DFT results

RbCdAs (P4/nmm); DFT (r2SCAN); total magnetic moment per atom 0.00 μB per atom
trigonal Hf₂ThSe₆ (P3̄1m); hybrid DFT (HSE06); calculated smallest direct band-gap energy E_g,dir 2.33 eV; calculated band-gap energy (incl. SOC) 1.79 eV